First-principles data

We ran r2SCAN on Ti2Ta2In (I4/mmm) and found that its average Bader volume of Ti is 12.5 Å³, its average Bader volume of Ta is 20.6 Å³ and its average Bader volume of In is 25.0 Å³.
We ran r2SCAN on Mg₅Ga₆ (P6₃/mcm) and found that its bare Drude plasma energy is 6.09 eV, its lowest principal unscreened plasma frequency is 4.29 eV, its position of the lowest plasmon resonance is 13.11 eV, its localised surface plasmon Q factor (−ε1/ε2) for 633 nm light is 0.43, its solar absorptivity of the opaque material is 25 % and its visible light transmittance of a 10 nm film is 11 %.